According to r2SCAN meta-GGA, nitrogen substituting for oxygen near the interface of amorphous Al2O3 on amorphous InGaZn4O7 (6.4 Å into the amorphous InGaZn4O7 from interface 1, at a site bonded to 1 Ga + 1 In + 2 Zn, Fermi level at the VBM of amorphous InGaZn4O7, against N2 molecules and O2 molecules) (remark: one site in one model; includes a wider rearrangement of the stack; not converged with the cell's size; not checked against measurements) has an E_f (q = +4) of 2.74 eV and an E_f (q = +3) of 2.72 eV.
At the HSE06 on r2SCAN geometries level, W migration by the interstitial mechanism in Ta4N3 (I4/mmm) (vacancy-ordered rock-salt structure) (remark: not checked against measurements; a hybrid on so coarse a k-mesh is unreliable in a metal) shows a migration barrier within the (001) plane of 2.58 eV.
At the r2SCAN meta-GGA level, a zinc-on-gallium substitution adjacent to a vacancy on the nitrogen sublattice in alpha-GaN (net spin moment: 1 μB for charge +1, 0 μB for charge 0) (remark: one charge is never the lowest (negative U); such values missed their lab check) shows an effective harmonic phonon energy of the q = +1 potential energy curve in the +1/0 configuration coordinate diagram of 20 meV, a Franck–Condon energy E_FC in final charge state 0, from the ground-state geometry of initial charge state +1 of 0.87 eV, a Huang–Rhys factor on the q = 0 potential energy surface, starting from the q = +1 structure of 32, an effective harmonic phonon energy of the q = 0 potential energy curve in the +1/0 configuration coordinate diagram of 24 meV and a PL FWHM (0 K, electron capture, initial charge +1) of 0.40 eV.
According to PBE0-D3(BJ)/SMD//B3LYP-D4, the rupture of the Si–N linkage upon OH⁻ attack on SiF3–NHSiH3 (a molecular model of silicon nitride) in aqueous media (1 M etchant, 2 more waters treated explicitly, associative channel) (remark: this method missed its lab check; ωB97M-V's Si-N barriers are far below those from measured etch rates) has a Gibbs energy of activation at 25 °C taken as the largest increase from the reactants or any preceding minimum of 52.2 kJ/mol and a log10 of the per-bond transition state theory rate in s⁻¹ at 25 °C in 1 M etchant of 3.6.
According to RPBE//r2SCAN+rVV10, the etch step (*O)2Si(OH)2 + HF(g) → (*O)SiF(OH)2 + *OH (HF breaking the Si-O back bond, with a neighbouring group of the surface as the proton's relay) on amorphous SiO2 with 4.1 OH per nm² (at a site where one Si atom starts bonded to O at 1.60, O at 1.63, O at 1.64, O at 1.64 Å, 1.45 nm² cell) (remark: not checked against measurements; one patch of a glass that a learned potential made; one site of one small amorphous model; the surface is metastable, as it has a lower form) has a reactant adsorption energy before reaction (negative means binding) of -0.47 eV.
At the rev-vdW-DF2 level, the reaction cyclo[CCHCH2CHCCHCH2CH]* + O* → cyclo[CCCH2CHCCHCH2CH]* + OH* on Pt(111) (remark: not checked against measurements) shows a reaction energy for separately adsorbed reactants and products of 0.23 eV.
At the ωB97M-V/SMD//B3LYP-D4 level, HO2⁻ oxidation of the Si-Si bond in Si(OH)3-Si(SiH3)(GeH3)2, a cluster model of SiGe, in water (stepwise oxidative pathway, 1 M etchant, 3 added explicit waters) (remark: this method missed its lab check) shows a gas-phase electronic contribution to the activation free energy at 25 °C of 27.6 kJ/mol, a continuum solvation component of the Gibbs free energy barrier at 25 °C of 14.2 kJ/mol, a zero-point vibrational energy (ZPVE) contribution to the Gibbs energy of activation at 25 °C of -6.4 kJ/mol, a thermal enthalpy component of the free energy barrier at 25 °C of 0.5 kJ/mol and an activation entropy term −TΔS‡ at 25 °C of -0.9 kJ/mol.
According to rev-vdW-DF2//r2SCAN+rVV10, the etch step (*C)3Si• + Cl2(g) → (*C)3SiCl + Cl(g) (the dangling bond taking Cl from Cl2) on H-terminated 4H-SiC(0001) (one H per surface Si atom) (0.98 nm² surface cell) (remark: not checked against measurements; on the hexagonally stacked one of this polytype's two terraces; without the halogen atom's spin-orbit coupling) has a ΣE(isolated products) − ΣE(isolated reactants) of -2.00 eV and an adsorbed product complex energy with respect to the isolated reactants of -2.38 eV.
According to RPBE, Mg3 cluster on Ir(111) (putative global minimum, unreacted with the surface) (remark: the same calculation in r2SCAN+rVV10 missed its lab check) has an energy gain per atom on clustering of isolated adatoms (positive if clustering is favorable) of -0.04 eV, a detachment energy of one atom to an isolated adatom of 0.02 eV, an E/atom above the bulk metal of -0.82 eV and an average binding energy per atom of the supported cluster, free-atom reference (positive = bound) of 2.15 eV.
At the DD-r2SCAN level, interstitial O in hexagonal La2O3 (P-3m1) (net spin 0 μB at charge 0 and 1 μB at charge -1, in a metastable form at charge 0) (remark: one charge is never the lowest (negative U)) shows a configuration-coordinate difference ΔQ between the q = 0 and q = -1 equilibrium geometries of 6.07 amu^½ Å and a largest single-atom relaxation between charge states 0 and -1 of 0.93 Å.
According to DD-RSH-CAM, a manganese-on-aluminum substitution in AlGa7As8 (F-43m) (alloy with ordered site occupancies) (remark: a further charge may be stable; this method missed its lab check) has a highest thermodynamically stable charge state of 0.00 e and a lowest thermodynamically stable charge state of -1 e.
According to r2SCAN on HSE06 geometries, a fluorine-on-oxygen substitution adjacent to a fluorine-on-oxygen substitution in polar orthorhombic HfO2 (Pca2_1) (+1 charge state, spin-1/2, at O sites with 3 and 3 Hf neighbors at average distances of 2.10 and 2.10 Å respectively, near-C1 symmetry) (remark: this charge is never the stable one; the electron may be partly the host's own) has a total net spin on fluorine atoms of 0.08 electrons, a total net spin on hafnium atoms of 0.62 electrons and a total net spin on oxygen atoms of 0.30 electrons.
According to TASK, a Ga vacancy near the interface of SiO2 on the polar faces of Al0.25Ga0.75N (3.9 Å into the Al0.25Ga0.75N from interface 2, the N face, (000-1), of Al0.25Ga0.75N against SiO2, at a site bonded to 4 N) (remark: one site in one model; the defect moves or rebonds away from this site; the same calculation in HSE06 missed its lab check) has a (+2/0) charge transition level above the VBM of Al0.25Ga0.75N of 0.63 eV.
According to optB88-vdW//rev-vdW-DF2, Mo((CH3)3CN)2(N(CH3)2)2* → Mo(CH3C(CH2)(CH3)N)((CH3)3CN)(N(CH3)2)2* + H* on Mo(321) at an B precoverage of 16.2 nm⁻² (surface cell area 1.67 nm²) (remark: the same calculation in rev-vdW-DF2 missed its lab check on clean surfaces' barriers; the barrier may be far too high, as the path may not begin at the reactant's lowest pose; the clean surface was searched harder than the layer) has a ΔE_a,app (covered − clean), with gas-phase reference states of 1.16 eV.
At the r2SCAN meta-GGA level, a Zn atom (bonded to 4 O; 3.50 Å from the defect) at interstitial H (charge -1; as H on metal; nearest metals Zn at 1.6 Å, Zn at 2.0 Å, Zn at 3.2 Å, Ga at 3.2 Å and Zn at 3.5 Å) in amorphous Ga-Zn oxide (Ga:Zn = 1:1) (remark: not checked against measurements; a learned potential made the glass; usually not the lowest form at this charge; without the cell's charged background, about 0.2 eV higher per unit of positive charge; with the core hole its sign may differ) shows an initial-state Zn 1s core-level shift (CLS) from the mean Zn binding energy in the defect-free film of -0.01 eV and an initial-state Zn 1s core-level binding energy shift relative to the same atom in the defect-free structure of 0.08 eV.
According to RPBE//r2SCAN+rVV10, the removal of one surface atom as GaH(g) on initially bare GaAs(110), after adsorbing 5.9 H per nm² (1.35 nm² cell) (remark: not checked against measurements; an upper bound) has a minimum removal energy over the sites sampled, any ligands coming from the surface of 2.57 eV.
At the optB88-vdW//rev-vdW-DF2 level, the reaction HCOOH* → HCOO* + H* on Ru(0001) precovered with 3.1 Me-amd per nm² (1.59 nm² cell, Me-amd: N,N'-dimethylacetamidinate) (remark: the same calculation in rev-vdW-DF2 missed its lab check on clean surfaces' barriers) shows an E_a from the adsorbed reactant of 0.15 eV and a reverse barrier referenced to the products adsorbed separately of 1.10 eV.
At the r2SCAN-D4//ωB97X-D3(BJ) level, the gas-phase oxygen transfer Rh(MeCp) + N2O → RhO(MeCp) + N2 (remark: the same calculation in ωB97M-V missed its lab check on activation energies; spin-contaminated; part of the path wasn't followed, so the barrier may be higher; a far lower saddle may exist) shows a Δ‡H at 298 K referenced to the separated reactants (singlet reaction path) of -38.1 kJ/mol.
At the r2SCAN+rVV10 level, a short-circuited Ni(001)/PbZr0.5Ti0.5O3(001)/Ni(001) capacitor with a tetragonal P4mm film (16 cation planes thick, ending in (Zr,Ti)O2 below and PbO above, ordered alloy, fcc Ni strained to fit the film, single domain, polarized away from the top interface, planes counted from the interface that the polarization points away from) (remark: not checked against measurements; an interface reacted) shows an out-of-plane polar shift between the cation and anion sublattices at cation layer 7 of 0.41 Å, an out-of-plane polar shift between the cation and anion sublattices at cation layer 8 of 0.31 Å, an out-of-plane polar shift between the cation and anion sublattices at cation layer 9 of 0.41 Å, an out-of-plane polar shift between the cation and anion sublattices at cation layer 10 of 0.31 Å, an out-of-plane polar shift between the cation and anion sublattices at cation layer 11 of 0.41 Å and an out-of-plane polar shift between the cation and anion sublattices at cation layer 12 of 0.31 Å.
At the PBEsol ΔSCF on HSE06 geometries level, an O atom (bonded to 2 Si at 1.66 to 1.85 Å and 1 Ga at 1.93 Å; 4.0 Å from the defect's centre; 0.5 Å into the amorphous SiO2 from the interface) at an O vacancy (charge +2; 1.4 Å into the amorphous SiO2 from the interface) in a stack of (1-100) GaN capped with SiO2 (remark: atoms' shifts narrowly missed their lab check; one small model of the interface; not converged with the cell's size) shows a ΔBE (O 1s, same atom, with defect minus without) of 2.67 eV and an O 1s binding-energy shift excluding final-state screening, vs. the same atom with no defect of 2.87 eV.
According to r2SCAN meta-GGA, Hf diffusion along the coincidence interface of Cu(111) with Ti-terminated TiN(111) (matched at 4:3 surface cells, rotated by 30°, TiN strained by -2.4% and -2.4%) (remark: this method missed its lab check; an idealized interface) has a diffusion activation energy along [-101], including any defect formation of 1.18 eV and a diffusion activation energy along [1-21], including any defect formation of 1.18 eV.
According to HSE06 ΔSCF on r2SCAN geometries, an In atom (neighbours O at 2.09, 2.13, 2.15, 2.28, 2.31 and 2.35 Å; nearest metal In at 3.16 Å; 2.55 Å from the defect) at interstitial H (charge +1; as a hydroxyl; nearest metals In at 2.6 Å, In at 2.6 Å, In at 2.6 Å, In at 2.7 Å and In at 2.8 Å) in In2O3 with an amorphous structure (remark: not checked against measurements; a learned potential made the glass; without the cell's charged background, about 0.2 eV higher per unit of positive charge) has an In 3d core-level shift (CLS) from the mean In binding energy in the pristine film of 0.63 eV.
According to PBEsol (partly with r2SCAN force constants) + T-matrix and Boltzmann transport, an interstitial arsenic atom in monoclinic Ga2O3 (charge state +5, free-carrier scattering neglected, defect concentration 1 × 10²⁰ cm⁻³, directionally averaged) (remark: the same calculation in r2SCAN missed its lab check on dopants that give free carriers; the defect's scattering is probably a little low) has a κ_lat at 300 K with defect-induced IFC changes alone (defect mass set to zero) of 10.4 W/mK.
At the HSE06 hybrid DFT level, tetragonal (P42/nmc) Hf0.75Zr0.25O2 with Sc on 12.5% of the cation sites and compensating vacancies on 3.12% of the O sites (stress-free, one quasi-random Hf21Zr7Sc4O62 cell) (remark: not checked against measurements; the tetragonal cell is distorted, and is tetragonal only on average) shows a calculated VBM–CBM gap (counting any defect levels) of 5.84 eV.